DFT results

formula  system  theory  remark  result
α-cristobalite SiO2(101) with a single-silanol surface concentration of 4.9 × 10¹⁴ cm⁻²  reaction O-H* + SiH2I2 → O-SiHI2* + H2 (first ligand exchange), cell area 1.63 nm²  HSE06-D3(BJ)//r²SCAN+rVV10  -  calculated HOMO–LUMO gap of the thin slab before reaction (including surface states) 7.75 eV; E_HOMO − E_vac of the slab before the reaction step -9.20 eV; slab ε_LUMO referenced to the vacuum level (before reaction) -1.44 eV; calculated E_LUMO − E_HOMO of the thin slab in the TS configuration (surface states counted) 4.77 eV; calculated energy gap of the reacted thin slab including surface states once any gaseous product has left 5.57 eV; vacuum-aligned highest occupied eigenvalue of the slab in the final state without any gas-phase product -7.52 eV
amorphous InGaZnO4 of low density (5.53 g/cm³)  O atom (bonded to 2 Ga and 1 Zn; 2.56 Å from the defect) at an O vacancy holding two H (charge 0; as two H on metals; the missing O was bonded to 3 In and 1 Ga; nearest metals Ga at 1.9 Å, In at 2.3 Å, In at 2.4 Å, In at 2.8 Å and In at 3.6 Å)  LAK on r²SCAN geometries  such values missed their lab check; a learned potential made the glass; includes a lasting rearrangement of the glass  ¹⁷O quadrupole coupling constant (C_Q) 5.01 MHz
amorphous HfO2 with 6.7 OH/nm²  reaction O-H* + HfCp(NMe2)3 → O-Hf(C5H5)(NMe2)2* + HNMe2 (HfCp(NMe2)3 = (cyclopentadienyl)tris(dimethylamido)hafnium) at a full inhibitor layer of acetic acid (bound by AcOH + OH* → C2H3O2* + H2O; 6.7 per nm²), less one molecule per cell,, surface cell area 1.19 nm²  r²SCAN+rVV10  not checked against measurements; a surface atom is drawn up, over an unknown barrier; one patch of a glass that a learned potential made; other bonds change too  ΔE_rxn (separated reactants → adsorbed products) -0.79 eV
O2 dissociation (O2* → 2 O*) on Ru(0001) with 2.5 preadsorbed acac ligands per nm²  1.59 nm² cell, acac: acetylacetonate  harmonic transition-state theory on optB88-vdW//rev-vdW-DF2  the same calculation in rev-vdW-DF2 missed its lab check on clean surfaces' barriers; an adsorbed state may be short-lived; the barrier may be far too high, as the top wasn't joined to the reactant; no saddle, as the path falls straight to the products  log10 kf(200 °C) in s⁻¹ 10.4; log10 kf(300 °C) in s⁻¹ 10.9; log10 kf(400 °C) in s⁻¹ 11.2